bare Al(111), O atom (bonded to 2 H, and to Al of the surface) of intact adsorbed H2O, coverage 0.91 per nm²; r2SCAN ΔSCF on r2SCAN+rVV10 geometries (remark: not checked against measurements); O 1s binding energy shift relative to O bonded to 2 H in gas-phase H2O, with the work function of the adsorbate-free surface added: -1.54 eV; initial-state contribution to ΔCEBE(O 1s) w.r.t. O bonded to 2 H in an isolated H2O molecule, with the work function φ of the adsorbate-free slab added: 2.58 eV; O 1s binding-energy shift due to final-state effects, relative to oxygen bonded to 2 hydrogen atoms in gaseous H2O, after adding the work function of the surface without adsorbates: -4.12 eV
amorphous InGaZnO4, O atom (bonded to 3 In and 1 Zn; 3.75 Å from the defect) at interstitial H (charge -1; as H on metal; nearest metals In at 1.8 Å, In at 2.0 Å, Ga at 2.7 Å, Zn at 2.7 Å and Zn at 3.0 Å); DFT-r2SCAN (remark: such values missed their lab check; a learned potential made the glass; usually not the lowest form at this charge; includes a lasting rearrangement of the glass); ¹⁷O C_Q: -1.80 MHz; asymmetry ηQ of the quadrupole coupling tensor: 0.51
cyclo[C(CH2CH3)(O)CHCCHCH] adsorbed on Rh(211); r2SCAN+rVV10//rev-vdW-DF2 (remark: the same calculation in rev-vdW-DF2 missed its lab check; the slab's lower magnetic state isn't used); reaction energy to form it from the gases CH4, H2O and H2: 6.80 eV
the gas-phase dissociation GaMe(nPr) → Ga(nPr) + CH3; B2GP-PLYP-D3(BJ)//ωB97X-D3(BJ) (remark: not checked against measurements); energy required to break the bond at T = 0 K: 1.42 eV
reaction Ti(N(CH3)2)2Cl2* → Ti(N(CH3)2)Cl2* + N(CH3)2* on N/Ti-terminated TiN(100); r2SCAN+rVV10//rev-vdW-DF2 (remark: the same calculation in rev-vdW-DF2 missed its lab check); forward barrier Ea,fwd, referenced to the adsorbed reactant: 1.75 eV; transition-state energy relative to the gas-phase reactant: -2.18 eV
4H-carborundum, F(C) defect, 4H polytype, charge 0, spin 1/2, on the quasi-cubic site of C, about Cs symmetry, nucleus: Si with 4 C at 1.88 to 1.89 Å, 4.93 Å from the atom with the most spin, mean of 2 alike; DD-PBE0 on HSE06 geometries; Voronoi spin population of the atom: 0.008 electrons
HfO2 (monoclinic, (001) orientation) on SiO2 (amorphous), O atom (bonded to 1 Si at 1.66 Å and 2 Hf at 2.16 to 2.35 Å; 3.1 Å from the defect's centre; 0.4 Å into the monoclinic HfO2 from the interface) at an O vacancy (charge +2; 1.8 Å into the monoclinic HfO2 from the interface) in a stack; r2SCAN ΔSCF on HSE06 geometries (remark: atoms' shifts narrowly missed their lab check; one small model of the interface; atoms move off their sites); ΔBE (O 1s, same atom, with defect minus without): 0.51 eV
bare TiN(100) compared with a-Si3N4 terminated by 4.3 NH2 and 4.3 NH groups per nm², initial uptake of tricarbonyl(trimethylenemethane)ruthenium after the inhibitor acetylacetone (enol) (100 Pa; a full layer wherever it stays), p_precursor = 10 Pa; transition-state theory on r2SCAN+rVV10 (no better than guessing on published processes) (remark: this method missed its lab check on sticking probabilities; first steps on ideal surfaces, not a film's selectivity; one patch of a glass that a learned potential made; the limits are for a further step that takes 1 s or no time; the slab has a lower form; this approach missed its lab check on selectivity; uptake on TiN(100) may be too low); lower bound of log10 of the TiN(100)-to-Si3N4 uptake-rate ratio at 150 °C: -29.4; lower bound of log10 of the TiN(100)-to-Si3N4 uptake-rate ratio at 250 °C: -24.2; lower bound of log10 of the TiN(100)-to-Si3N4 uptake-rate ratio at 350 °C: -20.6; upper end of the estimated range of log10 of the TiN(100)-to-Si3N4 uptake rate ratio at 150 °C: -25.4; upper end of the estimated range of log10 of the TiN(100)-to-Si3N4 uptake rate ratio at 250 °C: -19.1; upper end of the estimated range of log10 of the TiN(100)-to-Si3N4 uptake rate ratio at 350 °C: -16.4